LaCoNb2O7Cl (P4/mmm) by GGA-PBEsol => atomic volume 14.5 Å³/atom
monoclinic MoNb4Ta2 (#12) by WC => DOS within ~0.2 eV of EF 1.153 states/eV per atom